DFT results

With scattering in proportion to the density of states in r2SCAN, we obtain for B20 CoSi (temperature: 300) a thermopower of the undoped material at 300 K with DOS-proportional scattering of -83 uV/K.